When MnNi5Si [P4/mmm] is calculated with r²SCAN, the interband part of Im ε(ω) at a photon energy of 0.5 eV is 36, the interband part of Im ε(ω) at a photon energy of 0.75 eV is 29, the interband part of Im ε(ω) at a photon energy of 1 eV is 29, the interband part of Im ε(ω) at a photon energy of 1.25 eV is 32, the interband part of Im ε(ω) at a photon energy of 1.5 eV is 31 and the interband part of Im ε(ω) at a photon energy of 2 eV is 30.